Calculations on a C atom (in C8H25HfN4; bonded to 3 H and N; one of 8 alike) of reacted Hf(NMe2)4 (split into C6H18HfN3 (on O) and C2H7N (with H from the slab, with no bond to the surface)) on GaN(10-10) with 1 ML of OH on Ga and 1 ML of H on N (1 ML = one per top-layer atom of that element) (at a coverage of 1.01/nm²) with r2SCAN ΔSCF on r2SCAN+rVV10 geometries (remark: not checked against measurements; other products may be lower) yield a C 1s binding-energy shift relative to gas-phase Hf(NMe2)4 (C bonded to 3 H and N), averaged over 8 atoms of this kind of -0.98 eV, an initial-state C 1s chemical shift relative to C bonded to 3 H and N in gaseous Hf(NMe2)4, averaged over 8 such sites of -0.03 eV and a screening contribution to the C 1s CLS relative to gas-phase TDMAHf (C bonded to 3 H and N, averaged over 8 such atoms) of -0.95 eV.